{"formula": "Pt3Pd3Sb2", "sg": "I-4m2", "xc": "GGA-PBE", "remark": "doubtful", "density of states within about 0.2 eV of the Fermi level [states/eV per atom]": 0.177}
{"formula": "LiV6O15F", "sg": "Amm2", "xc": "PBE+U", "lattice constant a [Å]": 3.634, "lattice constant b [Å]": 10.09, "lattice constant c [Å]": 15.56}
{"formula": "Cu3Fe3MoO8", "sg": "R-3m", "xc": "r²SCAN", "largest spin moment on one atom [μB]": 3.600}
{"formula": "Sc2YAlSb4", "sg": "Pmmm", "case": "at 5 GPa", "xc": "SCAN", "volume [Å³/atom]": 24}
{"formula": "2H-WSe2", "experimental value": "band gap 1.2 eV (2H, bulk, indirect)", "xc": "GW (G0W0@PBE)", "remark": "doubtful", "calculated band gap [eV]": 1.5}
{"formula": "Sr2MnOsO6", "sg": "I4/m", "xc": "PBE+U", "volume [Å³/atom]": 13}
{"formula": "Ba3SnNb2O9", "sg": "P-3m1", "xc": "GGA-PBEsol", "remark": "doubtful", "mean electron mass [m_e]": 1.05}
{"formula": "InGaSe2", "sg": "I222", "xc": "GGA-PBE", "volume [Å³/atom]": 27}
{"formula": "AgInBr2I2", "sg": "P2/m", "xc": "PBE+D3(BJ)", "mean electron mass [m_e]": 0.73}
{"formula": "Ba2TiTaO6", "sg": "P4/mmm", "case": "+1.2% biaxial strain in the (100) plane", "xc": "GGA-PBEsol", "lattice constant c [Å]": 8.190, "density [g/cm³]": 7.416, "mean distance to the nearest neighbour [Å]": 2.172, "shortest distance from O to its first shell of neighbours [Å]": 2.006, "longest distance from O to its first shell of neighbours [Å]": 2.076, "strain normal to the (100) plane [%]": -0.657}
{"formula": "SnPbSSe", "case": "sheet, +1.5% biaxial strain in its plane", "xc": "DFT-LDA", "hole mass (harmonic mean over directions) [m_e]": 0.185, "energy relative to the unstrained cell [meV/atom]": 4.784, "mean in-plane stress, positive in tension [N/m]": 1.243}
{"formula": "TiPtSSe3", "sg": "P3m1", "xc": "rev-vdW-DF2", "density of states within about 0.2 eV of the Fermi level [states/eV per atom]": 0.266}
{"formula": "AuO2", "sg": "R-3m", "xc": "rev-vdW-DF2", "lowest optical phonon at the zone centre (negative if imaginary) [cm⁻¹]": 338.5}
{"formula": "wurtzite AlP", "sg": "P63mc", "xc": "GFN1-xTB (tight binding)", "remark": "without LO-TO splitting", "top optical phonon [cm-1]": 372}
{"formula": "Na5AgTe3", "sg": "P-62m", "xc": "GGA-PBEsol", "remark": "doubtful", "hole mass (harmonic mean over directions) [m_e]": 0.789}
{"formula": "TaWO4", "sg": "Cmmm", "xc": "r²SCAN", "remark": "doubtful: it includes the strain energy of another functional's geometry", "energy of formation [eV/atom]": -2.4}
{"formula": "Zr3NbTi4Si8", "sg": "Pmm2", "case": "-0.8% biaxial strain in the (001) plane", "xc": "GGA-PBE", "density of states within about 0.4 eV of the Fermi level [states/eV per atom]": 0.582, "energy relative to the unstrained cell [meV/atom]": 1.639, "mean in-plane stress, positive in tension [GPa]": -2.005}
{"formula": "Al8P7Sb", "sg": "R3m", "xc": "MACE-MPA-0 (machine-learned potential)", "remark": "without LO-TO splitting", "top optical phonon [cm-1]": 453}
{"formula": "ordered Hg0.5Zn0.5Se", "sg": "P3m1", "xc": "GGA-PBE", "lowest optical phonon at the zone centre (negative if imaginary) [cm⁻¹]": 32.08}
{"formula": "ScRh6C2Se2", "sg": "Pm", "xc": "GGA-PBEsol", "energy of formation [eV/atom]": -0.1}
{"formula": "rock-salt ScAs", "sg": "Fm-3m", "xc": "GGA-PBEsol", "density of states at the Fermi level [states/eV per atom]": 0.131}
{"formula": "InGaSbBi", "sg": "R3m", "xc": "GGA-PBEsol", "volume [Å³/atom]": 33}
{"formula": "MgHfO3", "sg": "P4mm", "xc": "PBE+D3(BJ)", "remark": "doubtful", "energy of formation [eV/atom]": -2.8}
{"formula": "YGe2NbO8", "sg": "I-4", "xc": "HSE06@PBE", "calculated smallest direct gap [eV]": 5.036}
{"formula": "In2GaNAs2", "sg": "P3m1", "xc": "PET-OMAD-S (machine-learned potential)", "volume [Å³/atom]": 22}
{"formula": "Sb3InO4Se2", "sg": "Amm2", "case": "at 8 GPa", "xc": "revPBE", "density of states within about 0.2 eV of the Fermi level [states/eV per atom]": 0.070}
{"formula": "Gd2OsSi3", "sg": "P6_3/mmc", "xc": "PBE+U", "lattice constant a [Å]": 8.255, "lattice constant c [Å]": 8.004}
{"formula": "Ge3C5", "sg": "P-43m", "xc": "GGA-PBE", "lowest optical phonon at the zone centre (negative if imaginary) [cm⁻¹]": 221.8}
{"formula": "In3Al3P2Sb4", "sg": "P3m1", "xc": "PET-MAD-S 1.6 (machine-learned potential)", "volume [Å³/atom]": 29}
{"formula": "Bi2Te2Se", "sg": "R-3m", "case": "-2% biaxial strain in the (0001) plane", "xc": "PBE+D3(BJ)", "energy relative to the unstrained cell [meV/atom]": 5.803, "mean in-plane stress, positive in tension [GPa]": -1.492}
{"formula": "Sc2Y2Al3N7", "sg": "Cm", "xc": "GGA-PBEsol", "density [g/cm³]": 4.647, "mean distance to the nearest neighbour [Å]": 2.032, "lattice constant a [Å]": 9.901, "lattice constant b [Å]": 4.548, "lattice constant c [Å]": 7.283, "β of the conventional cell [°]": 103.2}
{"formula": "WMoS2Se2", "sg": "P-6m2", "xc": "PET-OMAD-S+D3(BJ) (machine-learned potential)", "lowest optical phonon at the zone centre (negative if imaginary) [cm⁻¹]": 33.50}